First-principles data

We ran DFT (PBEsol) on KRbNaInF6 (F-43m, cubic) (remark: doubtful) and found that its hole conductivity effective mass (directional harmonic mean) is 3.393 m0. We ran HLE16 on MgCdHgTe3 (Cm, monoclinic) and found that its hole conductivity effective mass (directional harmonic mean) is 0.380 m0. When half-Heusler ZrRuTe is calculated with AM05, the hole conductivity effective mass (directional harmonic mean) is 0.725 m0. When RbMg4Sb3 (P4/mmm, tetragonal) is calculated with DFT (PBEsol), the hole conductivity effective mass (directional harmonic mean) is 0.522 m0, the Voigt–Reuss–Hill shear modulus is 12.45 GPa, the Young's modulus (Voigt–Reuss–Hill average) is 31.65 GPa, the C11 is 61.29 GPa and the C12 is 9.68 GPa. When LiTiRhPb (F-43m, cubic) is calculated with DFT (PBEsol) (remark: doubtful), the hole conductivity effective mass (directional harmonic mean) is 0.960 m0. When NaIn2GaF6 (Fm-3m, cubic) is calculated with DFT-LDA, the hole conductivity effective mass (directional harmonic mean) is 1.672 m0, the Voigt–Reuss–Hill shear modulus is 17.34 GPa, the Young's modulus (Voigt–Reuss–Hill average) is 47.50 GPa, the C11 is 100.8 GPa, the C12 is 40.78 GPa and the C44 is 11.80 GPa. We ran r²SCAN+D3(BJ) on MgHg2Te3 (I-4m2, tetragonal) and found that its hole conductivity effective mass (directional harmonic mean) is 0.142 m0. We ran MS2 on K2PtF4 (P4/mmm, tetragonal) (remark: doubtful) and found that its hole conductivity effective mass (directional harmonic mean) is 0.861 m0.